First-principles data

Task: estimate the a mean-field microkinetic model on rev-vdW-DF2 (worse than guessing on published processes) result for thermal ALD of RhAl on Al/Rh-terminated RhAl(110) from Rh(Me-amd)(CO)2, then AlH3(N(CH3)3) (doses: 10 Pa for 2 s then 100 Pa for 10 s, with 5 s purges, Me-amd: N,N'-dimethylacetamidinate) (remark: this model missed its lab check; growth from the precursor alone may be false; the precursor already loosens a ligand as it lands; the model has no sink for the precursor's carbon, so any that stays limits growth; by-products leave only because the model's crowding weakens their binding; unlimited, CVD-like growth from an endless supply of gas, off the film's composition, with solid C favoured; the co-reactant alone keeps depositing its own metal).
Answer: net GPC (Al, 400 °C) 1.1e+07 atoms/nm² and net GPC (Rh, 400 °C) 3000 atoms/nm²